crystal; space group; system; method; remark; result
amorphous 2:3:1 indium-gallium-zinc oxide; -; "Ga atom (bonded to 5 O; 2.47 Å from the defect) at an O vacancy holding two H (charge +2; as one H on metal and a hydroxyl; the missing O was bonded to 1 In and 2 Ga; nearest metals Ga at 1.8 Å, In at 2.2 Å, Ga at 2.5 Å, Ga at 3.4 Å and Ga at 3.8 Å)"; LAK on r2SCAN geometries; "such values missed their lab check; a learned potential made the glass"; quadrupole coupling C_Q of ⁷¹Ga -16.0 MHz
amorphous 1:4:1 indium-gallium-zinc oxide; -; "Ga atom (with a share of the trapped electrons; neighbours O at 1.85, 1.89 and 1.91 Å; nearest metal Ga at 2.60 Å; 1.71 Å from the defect) at an O vacancy (charge 0; the missing O was bonded to 3 Ga; nearest metals Ga at 1.4 Å, Ga at 1.7 Å, Ga at 2.4 Å, Ga at 3.5 Å and In at 3.6 Å)"; r²SCAN; a learned potential made the glass; gain of s electrons in the atom's sphere (relative to the same atom without the defect) 0.08
monoclinic HfO2; P21/c; interstitial W, in its lowest form at each charge; HSE; not checked against measurements; "transition level above valence band (+2/+1) 3.87 eV; pressure coefficient of the transition level's height above the valence band (+2/+1) 15 meV/GPa; pressure coefficient of the transition level's depth below the conduction band (+2/+1) -15 meV/GPa"
bond scission in Si2H6* yielding SiH3SiH2* + H* on Si-terminated Mo3Si(110) after adsorption of an additional 8.9 Si atoms nm⁻²; -; in-plane cell area 1.35 nm²; r2SCAN+rVV10//rev-vdW-DF2; not checked against measurements; reaction energy (each species adsorbed separately) -1.24 eV
bare, distorted (100) surface of cubic TaN; -; "surface Ta atom (bonded to 5 N, and to F of the adsorbate; 0.6 Å below the adsorbate-free surface's top heavy atom; one of 2 alike) beside intact adsorbed BF3, coverage = 0.65/nm2"; r2SCAN on r2SCAN+rVV10 geometries; "the thin slab distorts; the surface is metastable, as it has a lower form"; "Bader charge of Ta (ground state) 1.77 e; Bader charge of Ta (with the core hole, counting its charge) 1.28 e"
β-Ga2O3; -; Ti incorporated on the Ga sublattice paired with Si incorporated on the Ga sublattice, charge +1, spin 1/2, on the Ga site with 4 O at a mean 1.84 Å and the Ga site with 6 O at a mean 2.00 Å, about Cs symmetry, nucleus: Ga with 4 O at 1.82 to 1.86 Å, 3.3 Å from the atom with the most spin, mean of 2 alike; HSE; "rough, as it's sensitive to the k-mesh; the isotropic part lacks core polarization"; "principal ⁶⁹Ga hyperfine value (smallest in size) 43.0 MHz; principal ⁶⁹Ga hyperfine value (middle in size) 43.7 MHz; principal ⁶⁹Ga hyperfine value (largest in size) 47.6 MHz"
bond-breaking step Rh(CH2CHCH2)3* → Rh(CH2CHCH2)2(CH2CHCH)* + hydrogen adatom on rhodium (211) with a preadsorbed CO density of 7.3 nm⁻²; -; in-plane cell area 1.78 nm²; rev-vdW-DF2; the barrier may be too high, as the path starts above the reactants' lowest state; "C-H distance in the transition state (breaking bond) 1.63 Å; magnitude of the transition state's imaginary frequency (rigid slab) 703 cm-1; net Bader charge on the adsorbate in the transition state 0.20 e; zero-point correction to the forward barrier -0.15 eV"
wurtzite AlN; P63mc; Be on Al's site next to Y on Al's site, charge 0, spin 1/2, about C1 symmetry, nucleus: Al with 4 N at 1.88 to 1.90 Å, 4.37 Å from the atom with the most spin; DD-PBE0 on HSE06 geometries; the isotropic part lacks core polarization; "isotropic ²⁷Al hyperfine coupling a 15.8 MHz; axial ²⁷Al hyperfine coupling b (A∥ = a + 2b) 3.98 MHz"
silicon substituting for gallium near the interface of amorphous Al2O3 on amorphous InGa3Zn2O8; -; z = 0.3 Å into a-InGa3Zn2O8 (z = 0 at interface 1), bonding neighbors: 4 O; TASK; "one site in one model; shallow levels aren't counted"; stable charge across the gap of amorphous InGa3Zn2O8 1 e
formation of GeH2F2 and SiH4 from HF and GeH2F(SiH3) in aqueous solution; -; 1 M undissociated species in pure water, implicit solvent only; ωB97M-V/C-PCM//B3LYP-D4; checked against only a few measurements; Gibbs energy of reaction at 25 °C -54.0 kJ/mol
F on O's site in amorphous In-Ga-Zn oxide (In:Ga:Zn = 1:3:2); -; at an O site originally bonded to Ga at 1.84 Å, Ga at 1.85 Å, Zn at 1.99 Å, Fermi level at the conduction band minimum, against ½F2 and ½O2; HISS; "a learned potential made the glass; not checked against measurements; one site in one model; it settled at another place or with other bonds"; formation energy (charge +1) 0.40 eV
protolytic elimination of HCl from ScCl3 + CH3SH to form Sc(CH3S)Cl2 in the gas phase; -; -; collision-limit rate theory on r2SCAN-D4//ωB97X-D3(BJ); "the same calculation in ωB97M-V missed its lab check on rates; no saddle was found, and the real rate may be far lower"; "log10 of an upper bound on the rate constant in cm³ molecule⁻¹ s⁻¹ (100 °C, high-pressure limit) -19.6; log10 of an upper bound on the rate constant in cm³ molecule⁻¹ s⁻¹ (200 °C, high-pressure limit) -17.5; log10 of an upper bound on the rate constant in cm³ molecule⁻¹ s⁻¹ (300 °C, high-pressure limit) -16.1; log10 of an upper bound on the rate constant in cm³ molecule⁻¹ s⁻¹ (400 °C, high-pressure limit) -15.2"
Pb single atom on pristine 1T-phase PtS2 monolayer, free-standing; -; -; HSE06+rVV10 on r2SCAN+rVV10 geometries; "the same calculation in r2SCAN+rVV10 missed its lab check; may not be converged"; "binding energy (at its deepest site, against the free atom, positive if bound) 1.55 eV; energy relative to the free atom (at the transition state for passing through) 2.10 eV"
CH3CH2OH* → CH3CH2O* + H* on Ru(0001) already carrying 5.9 × 10¹⁴ Cl adatoms/cm²; -; in-plane cell area 1.02 nm²; optB88-vdW//rev-vdW-DF2; "the same calculation in rev-vdW-DF2 missed its lab check on clean surfaces' barriers; any barrier to entering the layer is left out"; energy of the transition state relative to the gas-phase reactant -0.10 eV
amorphous oxide of In and Ga in the atomic ratio 2:1; -; "In atom (neighbours O at 2.09, 2.16, 2.16, 2.30 and 2.33 Å; H at 1.80 Å; nearest metal Ga at 3.06 Å; 1.8 Å from the defect) at an O vacancy holding one H (charge -1; as H on metal; the missing O was bonded to 2 In and 2 Ga; nearest metals In at 1.9 Å, Ga at 2.1 Å, In at 2.2 Å, Ga at 2.3 Å and Ga at 3.4 Å)"; HSE06 ΔSCF on r2SCAN geometries; "not checked against measurements; a learned potential made the glass; it may ionize in a larger cell; metals trap two of the electrons, and in HSE06 such forms are almost never as stable as charge +1; includes a lasting rearrangement of the glass; without the cell's charged background, about 0.2 eV higher per unit of positive charge"; core-level In 3d binding-energy shift (relative to its element's mean in the defect-free film) -0.51 eV
Ni2Si; Pnma, orthorhombic; free-standing 0.64 nm diameter [100] nanowire, 15 atoms per unit cell, composition Ni10Si5; r²SCAN; "partly reconstructed from the ideal cut; magnetic here, unlike the bulk, perhaps spuriously"; "mean change in bond length on relaxing from the ideal cut -1.3 %; largest distance between nuclei across the wire 5.5 Å"
amorphous In-Zn oxide (In:Zn = 5:1); -; O atom (bonded to 3 In and 1 Zn at 2.02 to 2.44 Å), defect-free, quenched sample 7; r2SCAN with semicore states; "such values missed their lab check; a learned potential made the glass; the sign means little, as η is near 1"; quadrupole coupling C_Q of ¹⁷O -2.84 MHz
rutile SnO2; -; Y incorporated on the Sn sublattice, charge +1, spin 1, about C2v symmetry, nucleus: O with 2 Sn at 2.16 Å and 1 Y at 2.40 Å, with the most spin, mean of 2 alike; PBEsol on HSE06 geometries; not a gapped ground state in this method; "isotropic ¹⁷O hyperfine coupling a -9.54 MHz; axial ¹⁷O hyperfine coupling b (A∥ = a + 2b) -37.6 MHz; quadrupole coupling eQVzz/h of ¹⁷O -5.50 MHz; net spin on the atom (in its Voronoi cell) 0.526 electrons"
pristine W(110); -; "C atom (in CO; bonded to O, and to 4 W of the surface) of the adsorbed product of the step Co(C5H5)(CO)* → Co(C5H5)* + CO* (earlier: CoCp(CO)2 dissociates at its bond to CO), coverage = 0.88/nm2"; r2SCAN ΔSCF on r2SCAN+rVV10 geometries; "not checked against measurements; the product may have lower forms"; "core-level C 1s binding-energy shift (relative to C bonded to O and Co in gaseous CoCp(CO)2, after adding the adsorbate-free surface's work function) -3.19 eV; initial-state part of the C 1s shift (relative to C bonded to O and Co in gaseous CoCp(CO)2, after adding the adsorbate-free surface's work function) 0.30 eV; final-state (screening) part of the C 1s shift (relative to C bonded to O and Co in gaseous CoCp(CO)2, after adding the adsorbate-free surface's work function) -3.49 eV"
Sc-N bond cleavage of Sc(OH)2(H2O)-NHSc(OH)2(H2O) by aqueous H2O2 on a path conserving the O-O bond of H2O2, with Sc(OH)2(H2O)-NHSc(OH)2(H2O) a cluster model of ScN; -; 3 added explicit waters, c(etchant) = 1 mol/L, via initial addition of the new group to the metal; r2SCAN-D4/SMD//B3LYP-D4; "this method missed its lab check; the change with temperature is unreliable; the metal has fewer neighbors than in many solids, so may react far more easily than its film; the metal may hold too few waters; ωB97M-V's barriers on metals are below measured ones; forms with a further bridge, which can be much lower, were left out"; log10 of the Eyring rate per bond in s⁻¹ (80 °C, 1 mol/L of etchant) 5.5
CH4 on the bare TiC(100) surface; -; undissociated, 0.82 molecules/nm²; r2SCAN+rVV10; this method missed its lab check; adsorption energy (negative if bound) -0.19 eV
amorphous 5:1:6 indium-gallium-zinc oxide; -; "Zn atom (bonded to 4 O; 3.82 Å from the defect) at an O vacancy (charge +2; the missing O was bonded to 2 In and 2 Zn; nearest metals Zn at 2.1 Å, In at 2.2 Å, In at 2.6 Å, Zn at 2.8 Å and Zn at 3.1 Å)"; r²SCAN; "not checked against measurements; a learned potential made the glass; without the cell's charged background, about 0.2 eV higher per unit of positive charge; with the core hole its sign may differ"; "initial-state Zn 1s binding-energy shift (relative to its element's mean in the defect-free film) 0.35 eV; initial-state Zn 1s binding-energy shift (relative to the same atom without the defect) 0.13 eV"
an N vacancy near the interface of Si3N4 on the polar faces of Al0.25Ga0.75N; -; 0.8 Å into the Al0.25Ga0.75N from interface 2, the N face, (000-1), of Al0.25Ga0.75N against Si3N4, total charge +2, reaction: H in the N vacancy → the vacancy + H on a nearby anion; r²SCAN; "one path at one site in one model; only H's modes are counted; not checked against measurements"; "zero-point correction to the forward barrier (with hydrogen) -0.055 eV; zero-point correction to the forward barrier (with deuterium) -0.039 eV; zero-point correction to the reverse barrier (with hydrogen) -0.179 eV; zero-point correction to the reverse barrier (with deuterium) -0.127 eV; zero-point correction to the reaction energy (with hydrogen) 0.124 eV; zero-point correction to the reaction energy (with deuterium) 0.088 eV"
Mo2C; Pbcn, orthorhombic; Na incorporated on the Mo sublattice, chemical potentials bounded by the elemental phases or spontaneous vacancy formation, competing compounds not considered; r²SCAN; not checked against measurements; "solution energy (Mo-rich, Na from bulk Na) 2.38 eV; solution energy (C-rich, Na from bulk Na) 2.12 eV"